DFT results

With DD-PBE0, we obtain for hydrogen interstitial in low-density a-InGaZnO4 with a density of 4.75 g cm⁻³ (EF at CBM, ½H2 as reference state, 168-atom structure no. 1) (remark: a learned potential made the glass; not checked against measurements; includes a lasting rearrangement of the glass) a minimum E_form over sites (q = -1, hydroxyl next to 2 trapped electrons) of -0.84 eV. Calculations on vacant O site in amorphous In–Ga oxide (In:Ga = 1:1) (EF at CBM, ½O2 as reference state, 180-atom structure no. 5) with HSE06 (relaxed in HSE06) (remark: a learned potential made the glass; not checked against measurements) yield a formation energy of the energetically most favourable site, charge +2 of 2.19 eV and a formation energy of the energetically most favourable site, charge 0 of 2.54 eV.